Calculated properties

wurtzite GaN (space group P63mc), Ag on Ga's site, net spin 3 μB at charge +1 and 2 μB at charge 0; DD-r²SCAN + one-dimensional multiphonon theory with HSE06 coupling (remark: such values missed their lab check badly, and real capture can be far faster); hole trapping cross-section at 300 K, direct multiphonon mechanism, trap charge 0 before capture: 1.6e-16 cm²
beta-Si$_{3}$N$_{4}$ (space group P6$_{3}$/m), Pt$_\text{Si}$ defect, total magnetic moment 0 μB for q = 0 and 1 μB for q = -1; HISS + one-dimensional multiphonon theory with HSE06 coupling (remark: a lower electronic state was found; other routes probably dominate; depends on where the coupling is taken; such values missed their lab check badly, and real capture can be far faster); hole trapping cross-section at 300 K, direct multiphonon mechanism, trap charge -1 before capture: 5.5e-19 cm²
4H-SiC, V$_\text{C}$-V$_\text{Si}$ pair, hk pair with h on the C sublattice and k on the Si sublattice, net magnetic moment 0 μB when the charge is -2 and 1 μB when it is -3; HSE06 + one-dimensional multiphonon theory (remark: such values missed their lab check badly, and real capture can be far faster); electron trapping cross-section at 300 K, direct multiphonon mechanism, trap charge -2 before capture: 1.5e-19 cm²; electron trapping cross-section at 150 K, direct multiphonon mechanism, trap charge -2 before capture: 3.8e-21 cm²; electron trapping cross-section at 450 K, direct multiphonon mechanism, trap charge -2 before capture: 8.4e-19 cm²; nonradiative electron capture coefficient at 300 K, direct multiphonon emission, for a center initially in charge state -2: 3e-12 cm³/s; local Arrhenius activation energy of the electron-capture cross-section σ$_{n}$ at about 300 K, trap charge -2 before capture: 0.12 eV
baddeleyite-type HfO$_{2}$, Re$_\text{Hf}$ defect, total magnetic moment 2 μB for q = +1 and 3 μB for q = 0; HISS + one-dimensional multiphonon theory with HSE06 coupling (remark: a lower electronic state was found; other routes probably dominate; depends on where the coupling is taken; such values missed their lab check badly, and real capture can be far faster); electron trapping cross-section at 300 K, direct multiphonon mechanism, trap charge +1 before capture: 5.1e-18 cm²
α-quartz SiO2 (space group P3221), Ga on Si's site next to interstitial H, net spin 1 μB at charge +1 and 0 μB at charge 0; HSE06 + one-dimensional multiphonon theory (remark: from an extrapolated curve; such values missed their lab check badly, and real capture can be far faster); hole trapping cross-section at 300 K, direct multiphonon mechanism, trap charge 0 before capture: 7.8e-17 cm²; hole trapping cross-section at 150 K, direct multiphonon mechanism, trap charge 0 before capture: 2.1e-17 cm²; hole trapping cross-section at 450 K, direct multiphonon mechanism, trap charge 0 before capture: 1.9e-16 cm²; nonradiative hole capture coefficient at 300 K, direct multiphonon emission, for a centre initially in charge state 0: 4.5e-10 cm³/s; E$_{a}$(σ$_{p}$) near 300 K, q = 0 before capture: 0.06 eV
Si-I, B$_\text{Si}$-In$_\text{Si}$ pair, total magnetic moment 1 μB for q = -1 and 0 μB for q = -2; DD-r²SCAN + one-dimensional multiphonon theory with HSE06 coupling (remark: the pair isn't bound at some charges; from an extrapolated curve; other routes probably dominate; such values missed their lab check badly, and real capture can be far faster); hole trapping cross-section at 300 K, direct multiphonon mechanism, trap charge -2 before capture: 5.2e-19 cm²
monoclinic Ga$_{2}$O$_{3}$, Te$_\text{O}$ defect, O site in a shell of 3 Ga, mean radius 1.91 Å, charge states +1 and 0 with net moments of 1 μB and 0 μB respectively; r²SCAN + one-dimensional multiphonon theory with HSE06 coupling (remark: one charge is never the lowest (negative U); the host also self-traps holes; such values missed their lab check badly, and real capture can be far faster); hole trapping cross-section at 300 K, direct multiphonon mechanism, trap charge 0 before capture: 8.2e-16 cm²
monoclinic InGaZnO$_{4}$ (space group P2/m), Al$_\text{Ga}$-V$_\text{O}$ pair, cation-ordered structure, O site coordinated by 1 Ga + 3 In, average distance 2.15 Å, total magnetic moment 1 μB for q = +1 and 0 μB for q = 0, metastable configuration for q = 0; r²SCAN + one-dimensional multiphonon theory with HSE06 coupling (remark: one charge is never the lowest (negative U); the pair isn't bound at some charges; one charge would lose its carrier to a band; near or past the s-wave limit, so it only shows fast capture; such values missed their lab check badly, and real capture can be far faster); electron trapping cross-section at 300 K, direct multiphonon mechanism, trap charge +1 before capture: 4.1e-16 cm²